With r2SCAN+rVV10, we obtain for the etch step *IrF4 + *F → IrF5(g) (the Ir is an adatom, and takes F from the terrace) on Ir(111) with 8.8 F per nm² on its terrace (1.02 nm² cell) (remark: its electronic state is in doubt) a Ir-F distance at the transition state (a bond that the reaction forms) of 2.47 Å, a Ir-F distance at the transition state (a bond that the reaction breaks, shorter of two) of 2.03 Å, a Ir-F distance at the transition state (a bond that the reaction breaks, longer of two) of 3.60 Å and a lower bound on the transition state's imaginary frequency of 144 cm-1.